Simulation summary

Within r²SCAN, AgAuIn2 in Amm2 is found to have a zz component of the Au electric-field-gradient tensor in its principal axis system of 15.0 ×10²¹ V/m², an EFG asymmetry parameter η at the Au site of 0.07, a size of the Au NMR quadrupolar coupling CQ of 198 MHz and a highest-frequency Au NQR line of 99.0 MHz.
Within r²SCAN with spin–orbit coupling, Fe14CoIr in Cmmm is found to have a m_orb(Co) for M ∥ b of 0.070 Bohr magnetons, a m_orb(Ir) for M ∥ b of 0.052 Bohr magnetons, an orbital contribution to the Co magnetic moment with spins oriented along the c axis of 0.071 Bohr magnetons and an orbital contribution to the Ir magnetic moment with spins oriented along the c axis of 0.053 Bohr magnetons.
Within r²SCAN with spin–orbit coupling, FeCo7 in R-3m is found to have an orbital contribution to the Fe magnetic moment with spins oriented along the c axis of 0.050 Bohr magnetons and an iron orbital moment m_orb for S ∥ a of 0.050 Bohr magnetons.
N on O's site in LaAuO in P4/nmm (in the growth that favours it most) was studied in r²SCAN with HSE06 band edges (remark: further charges may be stable; The perfect crystal gains by a distortion that a defect or a carrier set off in another calculation, so it is probably unstable at 0 K, and these numbers are for the undistorted form), where its formation energy E_f of the defect with charge -1 for a Fermi level at the top of the valence band equals 1.17 eV.
Within r²SCAN with HSE06 band edges, a Ni substitutional on Mg (Ni_Mg) in schafarzikite-type MgSb2O4 (in the growth that favours it most) is found to have a defect formation energy E^f for a mid-gap Fermi level of 0.00 eV.
Ti12AuGa3 in Pmmm was studied in r²SCAN, where its zz component of the Au electric-field-gradient tensor in its principal axis system equals -1.61 ×10²¹ V/m², its EFG asymmetry parameter η at the Au site equals 0.29, its size of the Au NMR quadrupolar coupling CQ equals 21.3 MHz and its highest-frequency Au NQR line equals 10.8 MHz.
Within r²SCAN with spin–orbit coupling, Zr2Fe3Rh in P6_3/mmc is found to have an orbital contribution to the Zr magnetic moment with spins oriented along the c axis of -0.006 Bohr magnetons, an orbital contribution to the Fe magnetic moment with spins oriented along the c axis of 0.053 Bohr magnetons, a zirconium orbital moment m_orb for S ∥ a of -0.005 Bohr magnetons and an iron orbital moment m_orb for S ∥ a of 0.053 Bohr magnetons.
an InP(100)/InGaP2(001) [zincblende (100)] stack, lattice match 4 was studied in r²SCAN+rVV10, where its separation work equals 2.36 J/m^2.
Within r²SCAN with spin–orbit coupling, Ni4Rh in I4/mmm is found to have a magnetic anisotropy constant K of 1.81 MJ/m³, an E_MCA of 0.13 meV per magnetic atom, an anisotropy field of 5.5 T, a magnetic hardness parameter κ of 1.82 and an upper bound on (BH)_max of 137 kJ/m³.
Within HSE, interstitial Hf (Hf_i) in perovskite strontium hafnium sulfide (remark: further charges may be stable) is found to have a (4+/3+) thermodynamic transition level above the valence band edge of 1.87 eV, a (4+/3+) thermodynamic transition level below the conduction band edge of 0.46 eV, a (3+/2+) thermodynamic transition level above the valence band edge of 2.09 eV, a (3+/2+) thermodynamic transition level below the conduction band edge of 0.24 eV, a (2+/1+) thermodynamic transition level above the valence band edge of 2.31 eV and a (2+/1+) thermodynamic transition level below the conduction band edge of 0.01 eV.
Within r²SCAN, Au2InAl3 in P-4m2 is found to have a zz component of the Au electric-field-gradient tensor in its principal axis system of 2.05 ×10²¹ V/m², an EFG asymmetry parameter η at the Au site of 0.92, a size of the Au NMR quadrupolar coupling CQ of 27.1 MHz and a highest-frequency Au NQR line of 15.3 MHz.
TlMnGeCl6 in P312 was studied in r²SCAN+U+rVV10, where its electron occupation of the 6s subshell per thallium atom equals 2.0, its normalized first moment of the occupied Tl 6s projected density of states about the VBM equals -3.94 eV, its electron occupation of the 6p subshell per thallium atom equals 0.7, its electron occupation of the 3d subshell per manganese atom equals 5.2, its normalized first moment of the occupied Mn 3d projected density of states about the VBM equals -3.63 eV and its electron occupation of the 4s subshell per germanium atom equals 1.6.
HfTiFe in Imma was studied in r²SCAN with spin–orbit coupling, where its magnetic anisotropy constant K equals 0.96 MJ/m³ and its E_MCA equals 0.29 meV per magnetic atom.
Within r²SCAN, Y(SeO3)2 in P2_1/c is found to have an RMS atomic displacement (Y, a axis, 298 K) of 0.073 Å, a root-mean-square displacement of yttrium atoms along b at 298 K of 0.082 Å, an rms displacement of Y along c at 298 K of 0.087 Å, an RMS atomic displacement (Se, a axis, 298 K) of 0.090 Å, a root-mean-square displacement of selenium atoms along b at 298 K of 0.086 Å and an rms displacement of Se along c at 298 K of 0.092 Å.
Li2Ti2RhIrGa2 in P-4m2 was studied in r²SCAN, where its zz component of the Ir electric-field-gradient tensor in its principal axis system equals -0.21 ×10²¹ V/m², its EFG asymmetry parameter η at the Ir site equals 0.00, its size of the Ir NMR quadrupolar coupling CQ equals 4.13 MHz and its highest-frequency Ir NQR line equals 2.07 MHz.
Within GW (G₀W₀@HSE06), CuIn2AsS2 in I-4m2 is found to have a calculated band gap Eg of 0.77 eV.
ScCo4Al8 in I4/mmm was studied in r²SCAN, where its Bader partial charge averaged over Sc sites equals 1.51 e, its Bader partial charge averaged over Co sites equals -2.74 e and its Bader partial charge averaged over Al sites equals 1.18 e.
Within r²SCAN+rVV10, Cs2IrCl4F2 in C2/m is found to have an absolute local spin moment on Ir including SOC of 0.01 Bohr magnetons.
Fe3Ni12Si in P4/mmm was studied in r²SCAN with spin–orbit coupling, where its magnetic anisotropy constant K equals -0.063 MJ/m³ and its E_MCA equals -0.0048 meV per magnetic atom.
Ni3Ir in I4/mmm was studied in r²SCAN with spin–orbit coupling, where its orbital contribution to the Ir magnetic moment with spins oriented along the c axis equals 0.096 Bohr magnetons and its iridium orbital moment m_orb for S ∥ a equals 0.109 Bohr magnetons.
Within r²SCAN with spin–orbit coupling, conduction electrons in D024 HfPd3 (remark: The undoped crystal's own electrons and holes change the coefficient by 10 μV/K or more up to 10²¹ per cm³ at 300 K, up to 10²¹ at 600 K and up to 10²¹ at 900 K, and the second set's often at heavier doping and lower temperature too. Those values, of which some even have their sign reversed, hang on the overlap, and on giving electrons and holes the same relaxation time. HSE06 gives these bands no gap) is found to have a thermopower at 900 K for a doping level of 1e+18 cm⁻³ of 8 μV/K, a thermopower at 900 K for a doping level of 1e+19 cm⁻³ of 8 μV/K and a thermopower at 900 K for a doping level of 1e+20 cm⁻³ of 8 μV/K.
Within r²SCAN, HfIrPdZn in I-4m2 is found to have a zz component of the Hf electric-field-gradient tensor in its principal axis system of -5.08 ×10²¹ V/m², a size of the Hf NMR quadrupolar coupling CQ of 414 MHz, a highest-frequency Hf NQR line of 88.7 MHz, a zz component of the Ir electric-field-gradient tensor in its principal axis system of 3.67 ×10²¹ V/m² and an EFG asymmetry parameter η at the Ir site of 0.00.
Al2Te5 in I4/m was studied in r²SCAN+rVV10 shifted to the HSE06 gap, where its linear absorption coefficient (direct transitions, 589 nm) equals 6.1 per μm.
Within r²SCAN, RhSnIrO6 in P42nm is found to have a zz component of the Rh electric-field-gradient tensor in its principal axis system of 0.79 ×10²¹ V/m², an EFG asymmetry parameter η at the Rh site of 0.16, a zz component of the Ir electric-field-gradient tensor in its principal axis system of -16.0 ×10²¹ V/m² and an EFG asymmetry parameter η at the Ir site of 0.87.
Rb2RhF8 in C2/m was studied in r²SCAN, where its separation between the spin-up and spin-down conduction band minima equals 0.00 eV and its valence-band effective DOS at room temperature equals 2.5e+21 cm^-3.
Within r²SCAN, LaMnCoP2 in I-4m2 is found to have a lowest magnon velocity of 32 km/s.
Within r²SCAN, V4W2Al3 in P-1 is found to have a distance to the convex hull of 104 meV per atom.
Interstitial Ca in Ca2Sb2O7 in Imma (in the growth that favours it most) was studied in r²SCAN with HSE06 band edges (remark: further charges may be stable), where its defect formation energy E^f for a mid-gap Fermi level equals 1.76 eV.
Within r²SCAN, YAuAl4 in Cmcm is found to have a zz component of the Au electric-field-gradient tensor in its principal axis system of 7.18 ×10²¹ V/m², an EFG asymmetry parameter η at the Au site of 0.17, a size of the Au NMR quadrupolar coupling CQ of 95.0 MHz and a highest-frequency Au NQR line of 47.7 MHz.
Within r²SCAN, Ba6Sn2P in P2_1/c is found to have a calculated Eg (direct) of 0.68 eV and a calculated band gap with SOC of 0.60 eV.
Within r²SCAN with spin–orbit coupling, β-V4As3 is found to have a magnetic anisotropy constant K of 0.15 MJ/m³ and an E_MCA of 0.025 meV per magnetic atom.
Within r²SCAN, Sm2Pd2Pb in P4/mbm is found to have a distance to the convex hull of 0.0 meV per atom and a formation energy E_f calculated with spin–orbit coupling (SOC) of -0.887 eV/atom.